DFT results

According to RPBE//rev-vdW-DF2, MoOCl4 adsorbed on Mo(110) with a precoverage of 7.1 CH3 nm⁻² (supercell area of 1.12 nm²) (remark: the same calculation in rev-vdW-DF2 missed its lab check on clean surfaces; the layer rearranges into a higher form than its reference, and a lower one may exist; an adsorbed state may be short-lived; it may split as it lands) has a coverage-induced change in adsorption energy from the clean surface (positive if weaker) of 3.92 eV. At the rev-vdW-DF2 level, CH2OH adsorbed on Ru(10-15) precovered with 1.8 PhEt per nm² (1.69 nm² cell, PhEt: ethylbenzene) (remark: this method missed its lab check on clean surfaces; the clean surface's cell may differ in width) shows a coverage-induced change in adsorption energy from the clean surface (positive if weaker) of 0.48 eV.